Compound  Symmetry  Functional  Remark  Volume [Å³/atom]
V₇Ir  Im3̄m, no. 229  HSE06 hybrid DFT  -  13.0
Ba₂LaRuS₅O  I4mm, no. 107  r2SCAN meta-GGA  not the ground state  24.5